Calculated properties

Si dangling bond with mixed back-bonding (two C, one N) near nitrided-SiO2-covered 4H-SiC(11-20), 0.6 Å into the 4H-SiC from interface 2, total charge 0, reaction: Si-H → bare Si + H on a nearby anion / r2SCAN + harmonic transition-state theory (remark: one path at one site in one model; only H's modes are counted; no tunnelling; the same calculation in HSE06 missed its lab check) / kH/kD for the forward reaction at 125 °C: 2.0 / kH/kD for the forward reaction at 400 °C: 1.7 / kH/kD for the reverse reaction at 125 °C: 4.1 / kH/kD for the reverse reaction at 400 °C: 2.4
threefold-coordinated Si atom bonded to two Ge and one Si close to the interface between a HfO2/SiO2 bilayer and Si0.75Ge0.25(001) epitaxially strained to Si, 0.6 Å into the Si0.75Ge0.25 from interface 4, the lower (001) face of Si0.75Ge0.25 against SiO2, total charge 0, reaction: Si• + HF → Si-F + H / r2SCAN + harmonic transition-state theory (remark: one path at one site in one model; a route with other bond changes is lower; the released atom ends up bonded, not free; only H's modes are counted; no tunnelling; not checked against measurements) / kH/kD for the forward reaction at 125 °C: 6.3 / kH/kD for the forward reaction at 400 °C: 2.8 / kH/kD for the reverse reaction at 125 °C: 2.5 / kH/kD for the reverse reaction at 400 °C: 1.8
an O vacancy near the interface of HfO2 on Si(001), 1.1 Å into the amorphous HfO2 from interface 1, the upper (001) face of Si against HfO2, total charge +1, reaction: H in the O vacancy → the vacancy + H on a nearby anion / r2SCAN + harmonic transition-state theory (remark: one path at one site in one model; only H's modes are counted; no tunnelling; not checked against measurements) / kH/kD for the forward reaction at 125 °C: 1.9 / kH/kD for the forward reaction at 400 °C: 1.6
V_O defect in the interface region of a-SiO2 on a-InGaZnO4, 5.5 Å into the amorphous SiO2 from interface 1, total charge 0, reaction: Si-Si + H2 → Si-H + H-Si / r2SCAN + harmonic transition-state theory (remark: one path at one site in one model; may include a change elsewhere in the stack; only H's modes are counted; no tunnelling; not checked against measurements) / kH/kD for the forward reaction at 125 °C: 1.6 / kH/kD for the forward reaction at 400 °C: 1.8 / kH/kD for the reverse reaction at 125 °C: 2.6 / kH/kD for the reverse reaction at 400 °C: 1.9
SiO2 on (001) silicon (model 3), Si dangling bond (backed by three Si, a model of the Pb1 centre) near the interface, 1.0 Å into the Si from interface 1, total charge 0, reaction: Si• + H2 → Si-H + H / r2SCAN + harmonic transition-state theory (remark: one path at one site in one model; only H's modes are counted; no tunnelling; the same calculation in HSE06 missed its lab check) / kH/kD for the forward reaction at 125 °C: 4.3 / kH/kD for the forward reaction at 400 °C: 2.7 / kH/kD for the reverse reaction at 125 °C: 1.5 / kH/kD for the reverse reaction at 400 °C: 1.5
regular Al-O bond near the a-Al2O3/a-In3GaZn2O8 interface, 2.8 Å into the amorphous Al2O3 from interface 2, total charge 0, reaction: among the atoms of Al-O + HF, a step that breaks O-Al, Al-O, Al-O and O-H and forms Al-O, Al-O and O-H / r2SCAN + harmonic transition-state theory (remark: one path at one site in one model; a more direct path may be much lower; an end point may not be fully relaxed; more than one step, with one saddle converged; only H's modes are counted; no tunnelling; not checked against measurements) / kH/kD for the forward reaction at 125 °C: 1.7 / kH/kD for the forward reaction at 400 °C: 1.5 / kH/kD for the reverse reaction at 125 °C: 1.9 / kH/kD for the reverse reaction at 400 °C: 1.6
a Si dangling bond (backed by two Si and one O) near the interface of HfO2/SiO2 on Si(001), 0.6 Å into the Si from interface 1, the upper (001) face of Si against SiO2, total charge 0, reaction: Si-H + H′2 → Si-H′ + HH′ / r2SCAN + harmonic transition-state theory (remark: one path at one site in one model; more than one step, with one saddle converged; only H's modes are counted; no tunnelling; the same calculation in HSE06 missed its lab check) / kH/kD for the forward reaction at 125 °C: 2.4 / kH/kD for the forward reaction at 400 °C: 2.1 / kH/kD for the reverse reaction at 125 °C: 2.0 / kH/kD for the reverse reaction at 400 °C: 2.0
Si dangling bond with two N and one O back bonds near the Si(001)/Si2N2O interface, 3.5 Å into the amorphous Si2N2O from interface 1, total charge 0, reaction: Si• + HF → Si-F + H / r2SCAN + harmonic transition-state theory (remark: one path at one site in one model; the released atom ends up bonded, not free; an end point may not be fully relaxed; only H's modes are counted; no tunnelling; not checked against measurements) / kH/kD for the forward reaction at 125 °C: 4.4 / kH/kD for the forward reaction at 400 °C: 2.6 / kH/kD for the reverse reaction at 125 °C: 1.4 / kH/kD for the reverse reaction at 400 °C: 1.4
an As dangling bond (backed by one Al, one Ga and one In) near the interface of Al2O3 on As-terminated In0.5Ga0.5As(001), 1.1 Å into the In0.5Ga0.5As from interface 1, the upper As-terminated (001) face of In0.5Ga0.5As against Al2O3, total charge -1, reaction: As-H + H in a bond of the channel → bare As + H2 / r2SCAN + harmonic transition-state theory (remark: one path at one site in one model; the bonds that change differ from those named; the H2 is bound to the site; only H's modes are counted, with one too many at the saddle; no tunnelling; not checked against measurements) / kH/kD for the forward reaction at 125 °C: 0.7 / kH/kD for the forward reaction at 400 °C: 0.8
host-network oxygen near the interface of a-InGa3Zn2O8 covered by a-Al2O3, 5.2 Å into the amorphous Al2O3 from interface 1, total charge +1, reaction: O-H → H on another O, sought towards the channel's middle / r2SCAN + harmonic transition-state theory (remark: one path at one site in one model; the reactants have a lower arrangement; only H's modes are counted; no tunnelling; not checked against measurements) / kH/kD for the forward reaction at 125 °C: 3.5 / kH/kD for the forward reaction at 400 °C: 2.3
V_O defect in the interface region of a-HfO2 on a-In3GaZn2O8, 2.8 Å into the amorphous In3GaZn2O8 from interface 2, total charge +2, reaction: H in the O vacancy + H on a nearby anion → the vacancy + H2 / r2SCAN + harmonic transition-state theory (remark: one path at one site in one model; the reactants have a lower arrangement; only H's modes are counted, with one too many at the saddle; no tunnelling; not checked against measurements) / kH/kD for the forward reaction at 125 °C: 1.6 / kH/kD for the forward reaction at 400 °C: 1.3
V_O defect in the interface region of a-HfO2 on a-InGaZnO4, 0.1 Å into the amorphous InGaZnO4 from interface 2, total charge +2, reaction: H in the O vacancy + H on a nearby anion → the vacancy + H2 / r2SCAN + harmonic transition-state theory (remark: one path at one site in one model; the reactants have a lower arrangement; only H's modes are counted; no tunnelling; not checked against measurements) / kH/kD for the forward reaction at 125 °C: 2.2 / kH/kD for the forward reaction at 400 °C: 1.8
SiO2/Si0.75Ge0.25(001) strained to Si, Si dangling bond (backed by two Si and one Ge, a centre of the Pb family) near the interface, 0.9 Å into the Si0.75Ge0.25 from interface 1, total charge 0, reaction: Si-H + HCl → Si-Cl + H2 / r2SCAN + harmonic transition-state theory (remark: one path at one site in one model; only H's modes are counted; no tunnelling; not checked against measurements) / kH/kD for the forward reaction at 125 °C: 2.1 / kH/kD for the forward reaction at 400 °C: 1.7 / kH/kD for the reverse reaction at 125 °C: 2.0 / kH/kD for the reverse reaction at 400 °C: 1.9